crystal & theory & formation energy [eV/atom] & lab value \\
\hline
α-quartz GeO2 & r²SCAN & -1.76 & formation enthalpy -131.7 kcal/mol (quartz type) \\